Calculated properties

With DFT-LDA, we obtain for (Mg, Hf) co-doped layered hexagonal AlN with 16.7% Mg and 16.7% Hf on the cation sites, layers held flat (pinned to the wurtzite polymorph's (0001) surface mesh, biaxial in-plane strain of -2%, cation disorder from a single Al32Mg8Hf8N48 SQS) (remark: not checked against measurements) a cell length a of 3.154 Å and a c-axis length of 4.552 Å.